Computed values

- La₂OScZn (space group P4/mmm): r²SCAN local magnetic moment on La 0.07 Bohr magnetons, local magnetic moment on Sc 0.16 Bohr magnetons